DFT results

| Formula | System | Method | Remark | Cl 2p3/2 core-level binding energy (CLBE, from the surface's pre-adsorption vacuum level, aligned to one measured peak) [eV] |
|---|---|---|---|---|
| clean m-HfO$_{2}$(-111) | Cl atom (bonded to 2 Hf of the surface) of the adsorbed product of the step SiCl4 → SiCl3* + Cl*, coverage 0.76 per nm² | PBEsol ΔSCF on r2SCAN+rVV10 geometries | its lab check passed, but had no case like this; the product may have lower forms | 203.47 |